## reactant complex of the gas-phase reaction Zr(N(CH3)2)4 + cyclo[NHSiH2NHSiH2] → Zr(cyclo[NSiH2NHSiH2])(N(CH3)2)3 + HN(CH3)2, singlet; second reactant: a molecular model of a silazane ring of two Si; surface modeled: silicon nitride
ωB97X-D3(BJ) results
r(Zr–Si) for the extra bond linking the two reactants: 2.86 angstrom
Zr-Si Mayer bond order (extra bond between the reactants): 0.19
r(Zr–H) for the extra bond linking the two reactants: 2.38 angstrom
Zr-H Mayer bond order (extra bond between the reactants): 0.17
r(N–Si) for the extra bond linking the two reactants: 1.96 angstrom
N-Si Mayer bond order (extra bond between the reactants): 0.69

## gaseous Zr(SiCl3)Cl3⁺, doublet, rearranged, cation of: trichloro(trichlorosilyl)zirconium
ωB97X-D3(BJ) results
zirconium–silicon distance: 2.724 angstrom
minimum interatomic separation between Zr and Cl: 2.285 angstrom

## gaseous Zr(SiMe3)Cl3⁻, doublet, anion of: trichloro(trimethylsilyl)zirconium
ωB97X-D3(BJ) results
zirconium–silicon distance: 2.689 angstrom
center-to-ligand d_min(Zr–Cl): 2.418 angstrom
max. central atom-ligand distance d(Zr-Cl): 2.436 angstrom
smallest Cl–Zr–Cl bond angle: 109 deg
∠(Cl–Zr–Cl)_max: 130 deg
smallest angle between Zr–Cl and Zr–Si bonds at the same Zr atom: 96 deg